Computed values

compound; system; method; remark; ¹⁷O quadrupole coupling constant (C_Q) [MHz]; quadrupolar asymmetry parameter η_Q
InGaZnO4 (amorphous, low density, 5.24 g/cm³); "O atom (bonded to 2 In, 1 Ga and 1 Zn; 3.63 Å from the defect) at an O vacancy holding one H (charge -1; as H on metal; the missing O was bonded to 1 In, 1 Ga and 1 Zn; nearest metals In at 1.5 Å, Ga at 1.7 Å, Zn at 1.9 Å, Zn at 3.4 Å and Zn at 3.4 Å)"; DFT (r2SCAN); "such values missed their lab check; a learned potential made the glass; metals trap two of the electrons, and in HSE06 such forms are almost never as stable as charge +1"; 2.74; 0.32